Simulation summary

Compound, Space group, System, Theory, Surface energy [J m⁻²]
intermetallic CoIn3, P42/mnm, "(001) surface plane, no spin", r2SCAN+rVV10, 1.1